At the ωB97M-V//ωB97X-D3(BJ) level, gaseous MnCp(CO)2(CNMe) (name: dicarbonyl(cyclopentadienyl)(methyl isocyanide)manganese) (remark: not checked against measurements; the ion is at best metastable) shows a VDE of the anion of 0.87 eV.
At the r²SCAN level, a Ti atom (bonded to 5 N at 2.04 to 2.13 Å and 1 O at 2.24 Å; bonded to the added O; 2.3 Å into the electrode from the electrode's outer plane that the polarization points away from) at O on N's site (3.5 Å into the electrode from the electrode's outer plane that the polarization points towards) in a stack of o-Hf₀.₅Zr₀.₅O₂ layer with a TiN(111) electrode on each side (remark: one small model of the interface; the stack's own moments are left out) shows a net atomic charge of Ti from Bader analysis of the ground state of 1.79 e.
At the HSE06 level, an O vacancy with added H and OH near the interface of SiO2 on the polar faces of 4H-SiC (0.7 Å into a-SiO₂ from interface 2 (a-SiO₂ on C-face (000-1) 4H-SiC)) (remark: one site in one model; a lower structure may be missing; its depth differs with its charge; not checked against measurements) shows a passivation reaction energy (negative if exothermic) exchanging atoms with H2 molecules and O2 molecules (Fermi level at mid-gap of 4H-SiC) of -5.38 eV and a passivation reaction energy (negative if exothermic) from H2O (Fermi level at mid-gap of 4H-SiC) of -2.77 eV.
At the HSE06 on r2SCAN geometries level, an O atom (of a hydroxyl; neighbours Ga at 2.00 Å (which has 5 O), In at 2.38 Å (6 O); H at 0.966 Å; 0.97 Å from the defect) at interstitial H (charge -1; as a hydroxyl; nearest metals Ga at 2.4 Å, Ga at 2.7 Å, Ga at 2.7 Å, In at 2.7 Å and In at 2.8 Å) in amorphous phase of In-Ga-Zn-O with 1:3:2 cation stoichiometry (remark: such values missed their lab check; a learned potential made the glass; metals trap two of the electrons, and in HSE06 such forms are almost never as stable as charge +1) shows a C_Q (e²qQ/h) of ¹⁷O of -6.86 MHz and an EFG asymmetry parameter η of 0.26.
At the RPBE at r2SCAN's lattice level, a N(O)-Hᵢ pair in ferroelectric orthorhombic HfO₂ (charge +2, at a 3-fold site of O, C1 symmetry, local vibrational mode: the 3rd highest of 4, a bend or wag of H across its bond to N) shows a harmonic wavenumber of 888 1/cm.
At the r2SCAN+rVV10//rev-vdW-DF2 level, *SiF₄ → *SiF₃ + *F over Ir(100) (remark: the same calculation in rev-vdW-DF2 missed its lab check) shows a barrier height from the adsorbed reactant to the transition state of 0.77 eV and a transition-state energy referenced to the vapour-phase reactant of 0.45 eV.
According to r²SCAN, a Cl(S)-Hᵢ pair in 2H-MoS₂ (2H polytype, at the measured lattice, charge -1, Cs symmetry, local vibrational mode: the 3rd highest of 4) has a kinetic energy distribution (KED) fraction for the H atom in the defect of 0.97 and a polar angle θ of the displacement relative to c (defect H) of 85 deg.
According to r²SCAN, a free-standing 3.15 nm thick (100) film of OsAl (Pm-3m) (21 atomic layers, both faces Al-terminated, 300 K, current along [010]) (remark: not checked against measurements) has a width-normalized ballistic conductance at ΔEF = -0.2 eV of 50.4 G₀/nm, a width-normalized ballistic conductance at ΔEF = -0.1 eV of 47.9 G₀/nm, a width-normalized ballistic conductance at ΔEF = +0.1 eV of 42.1 G₀/nm and a width-normalized ballistic conductance at ΔEF = +0.2 eV of 37.2 G₀/nm.
At the r²SCAN level, the C_Ni–N_Ni defect pair, with both C and N off-center, in orthorhombic NiSi (Pnma) (MnP structure, 96-atom host supercell) (remark: not checked against measurements; may include binding to the vacancies beside the guests; the two sharing one site, which wasn't tried, may be lower; the interaction reaches far, so further shells and periodic images may matter) shows a maximum binding energy among the configurations examined (attraction positive) of 1.277 eV.
At the RPBE level, an Al self-adatom on Al(111) with 25 at.% Co in the outermost layer (remark: not checked against measurements; the adatom is partly embedded, or the surface buckles under it; probably depends on the cell's size; the clean slab's structure differs between functionals; the added element's arrangement is assumed) shows an adatom migration barrier for hopping in the most favourable direction of 1.315 eV.
According to LDA, antipolar orthorhombic (Pbca) Hf0.5Zr0.5O2 with La on 3.12% of the cation sites, Gd on 3.12% of the cation sites and compensating vacancies on 1.56% of the O sites (stress-free, one quasi-random Hf15Zr15LaGdO63 cell) (remark: not checked against measurements) has a shortest pseudocubic lattice parameter of 4.987 Å, an intermediate pseudocubic lattice constant of 5.051 Å and a longest edge of the pseudocubic cell of 5.215 Å.
According to LC-ωPBE-D3(BJ)/SMD//B3LYP-D4, the aqueous oxidation of the Si-Si bond of SiH2-SiH2 in the ring SiH2(SiH2)5 (a cluster model of amorphous silicon) by peracetic acid (3 extra explicit waters, c(etchant) = 1 mol/L, oxidation in one step) (remark: this method missed its lab check; the change with temperature is unreliable) has a base-10 logarithm of the per-bond Eyring rate in s⁻¹ at 80 °C and an etchant concentration of 1 mol L⁻¹ of -9.1.